Task: estimate the DFT (r2SCAN) result for an O atom (bonded to 3 In at 2.10 to 2.15 Å) in a-In-Zn-O (cation ratio In:Zn = 5:1) (quenched structure 7, no defects) (remark: such values missed their lab check; a learned potential made the glass).
Answer: ¹⁷O quadrupolar coupling constant C_Q 2.73 MHz and η_Q 0.65

Task: estimate the DFT (r2SCAN) result for an O atom (bonded to 1 In and 2 Zn at 1.87 to 2.10 Å) in a-InGaZnO (In:Ga:Zn = 2:1:3) (quenched structure 4, no defects) (remark: such values missed their lab check; a learned potential made the glass).
Answer: ¹⁷O quadrupolar coupling constant C_Q 4.13 MHz and η_Q 0.16

Q: What does HSE06 on r2SCAN geometries give for an O atom (bonded to 3 Ga; 3.14 Å from the defect) at interstitial H (charge +1; as a hydroxyl; nearest metals Ga at 2.3 Å, Ga at 2.4 Å, Zn at 2.5 Å, Zn at 2.6 Å and Ga at 3.1 Å) in a-InGaZnO (In:Ga:Zn = 1:4:1) (remark: such values missed their lab check; a learned potential made the glass)?
A: The ¹⁷O quadrupolar coupling constant C_Q is 6.10 MHz.

Q: What does DFT (r2SCAN) give for an O atom (bonded to 2 In and 1 Ga at 1.88 to 2.04 Å) in amorphous In-Ga-Zn oxide (In:Ga:Zn = 2:3:1) (defect-free, quenched sample 5) (remark: such values missed their lab check; a learned potential made the glass)?
A: The ¹⁷O quadrupolar coupling constant C_Q is 5.29 MHz and the η_Q is 0.34.

Q: What does DFT (r2SCAN) give for an O atom (bonded to 3 Ga; 2.41 Å from the defect) at an O vacancy holding two H (charge 0; as two H on metals; the missing O was bonded to 3 Ga; nearest metals Ga at 1.9 Å, Ga at 2.3 Å, Ga at 2.4 Å, Ga at 2.9 Å and Ga at 3.0 Å) in a-In-Ga-O (cation ratio In:Ga = 1:2) (remark: such values missed their lab check; a learned potential made the glass)?
A: The ¹⁷O quadrupolar coupling constant C_Q is 5.88 MHz and the η_Q is 0.42.

Task: estimate the DFT (r2SCAN) result for an O atom (bonded to 2 In and 1 Zn at 2.00 to 2.20 Å) in amorphous In-Ga-Zn oxide (In:Ga:Zn = 5:1:3) (defect-free, quenched sample 6) (remark: such values missed their lab check; a learned potential made the glass).
Answer: ¹⁷O quadrupolar coupling constant C_Q 3.03 MHz and η_Q 0.84

Task: estimate the HSE06 on r2SCAN geometries result for an O atom (bonded to 3 Ga; to 1 In and 2 Ga without the defect; 2.57 Å from the defect) at interstitial H (charge -1; as a hydroxyl; nearest metals Ga at 2.3 Å, Ga at 2.5 Å, Ga at 2.6 Å, Ga at 2.7 Å and Ga at 2.7 Å) in a-In-Ga-O (cation ratio In:Ga = 1:5) (remark: such values missed their lab check; a learned potential made the glass; metals trap two of the electrons, and in HSE06 such forms are almost never as stable as charge +1; includes a lasting rearrangement of the glass).
Answer: ¹⁷O quadrupolar coupling constant C_Q -4.54 MHz

Task: estimate the HSE06 on r2SCAN geometries result for an O atom (of a hydroxyl; neighbours In at 2.27 Å (which has 5 O), In at 2.28 Å (5 O), In at 2.29 Å (6 O); H at 0.967 Å; 0.97 Å from the defect) at interstitial H (charge +1; as a hydroxyl; nearest metals In at 2.5 Å, Ga at 2.6 Å, In at 2.7 Å, In at 2.7 Å and In at 2.7 Å) in amorphous In-Ga-Zn oxide (In:Ga:Zn = 3:1:1) (remark: such values missed their lab check; a learned potential made the glass).
Answer: ¹⁷O quadrupolar coupling constant C_Q -6.24 MHz and η_Q 0.48